Computed values

[r2SCAN+rVV10] rhombohedral PtMo2Te3Se3 in R3, no. 146: E_form = -0.18 eV per atom
[HSE06] orthorhombic Ag7Cu in Cmmm, no. 65: E_form = 0.03 eV per atom
[RPA@r2SCAN] tetragonal Ta4Nb3W in P4/mmm, no. 123: E_form = 0.00 eV per atom
[rMS-RPBEl] hexagonal VGa2 in P6_222, no. 180 (remark: doubtful: it includes the strain energy of another functional's geometry): E_form = -0.08 eV per atom
[r2SCAN] tetragonal Sr5Ca in P4/mmm, no. 123: E_form = 0.01 eV per atom
[PET-OMat-S (machine-learned potential)] Cr3Ni5 in Cmmm: E_form = 0.04 eV per atom
[RPA@PBEsol] MoPt5 in P-62m (remark: doubtful: it includes the strain energy of another functional's geometry): E_form = -0.20 eV per atom
[rSCAN] tetragonal ordered Ta1.5Nb0.5Mo in I4/mmm, no. 139, ordering with I4/mmm symmetry, 67% of pairs unlike (remark: doubtful: it includes the strain energy of another functional's geometry): E_form = -0.12 eV per atom
[r2SCAN] orthorhombic Ni3Rh3Al2 in Pmmm, no. 47: E_form = -0.50 eV per atom
[vdW-DF-cx] rhombohedral MgPb4S5 in R-3m, no. 166: E_form = -0.89 eV per atom
[PBEsol] cubic SrCo3V4O12 in Im-3, no. 204 (remark: doubtful): E_form = -2.02 eV per atom
[vdW-DF2] trigonal ordered TiWS0.5Se3.5 in P3m1, no. 156 (remark: doubtful: it includes the strain energy of another functional's geometry): E_form = -0.65 eV per atom
[SOGGA] MoIrNi in P21/m (remark: doubtful: it includes the strain energy of another functional's geometry): E_form = -0.23 eV per atom
[rVV10] monoclinic TeSe2 in C2, no. 5: E_form = -0.02 eV per atom
[r2SCAN] trigonal Fe3Pt2Ni5 in P3m1, no. 156 (remark: doubtful: it includes the strain energy of another functional's geometry): E_form = 0.02 eV per atom
[PBEsol] C15b MgLuNi4: E_form = -0.41 eV per atom
[OFR2] YHgPb in P63mc (remark: doubtful: it includes the strain energy of another functional's geometry): E_form = -0.38 eV per atom
[RPA@PBEsol] cubic Ru3Ge in Pm-3m, no. 221 (remark: doubtful: it includes the strain energy of another functional's geometry): E_form = 0.21 eV per atom
[HSE06] monoclinic VMoSiGe3 in Cm, no. 8 (remark: doubtful: it includes the strain energy of another functional's geometry): E_form = -0.22 eV per atom
[r2SCAN] orthorhombic Ti2VAu in Ama2, no. 40: E_form = -0.30 eV per atom
[SevenNet-0 (machine-learned potential)] tetragonal Au3PO4 in I-42m, no. 121: E_form = -0.63 eV per atom
[LAK] hexagonal RbY2TlSe4 in P-6m2, no. 187 (remark: doubtful: it includes the strain energy of another functional's geometry): E_form = -1.78 eV per atom
[rev-vdW-DF2] TaW3S7Se in P3m1: E_form = -0.96 eV per atom
[HSE06] InYPd5AsP in P4mm (remark: doubtful: it includes the strain energy of another functional's geometry): E_form = -0.95 eV per atom